Calculated properties

With DFT (PBEsol), we obtain for the neutral silicon vacancy (site 1 of 12) in monoclinic GeSi6 in Cm (42-atom supercell) (remark: doubtful: it relaxed to a cell whose proportions differ from the given one's by over 8%) a theoretical HOMO-LUMO gap of 0.000 eV.